DFT results

We ran DFT-r2SCAN on Ti4HfRu (P4/mmm) and found that its cell volume per atom is 17.1 A^3/atom.

We ran PET-MAD-S 1.6 (machine-learned potential) on B5P3Sb2 (R3m) and found that its isotropic shear modulus μ (Hill approximation) is 114.7 GPa, its E_VRH is 270.6 GPa, its stiffness matrix element C11 is 301.9 GPa, its stiffness matrix element C12 is 65.53 GPa, its stiffness matrix element C13 is 45.49 GPa and its stiffness matrix element C33 is 351.1 GPa.

When SrRuNi (Imma) is calculated with SCAN, the D(E) averaged from about 0.2 eV below to about 0.2 eV above E_F is 0.891 states/eV per atom.

When Mo4TaW3 (Pmmm) is calculated with DFT-HSE06 (remark: without LO-TO splitting), the highest-frequency Γ mode without LO–TO splitting is 274 cm-1.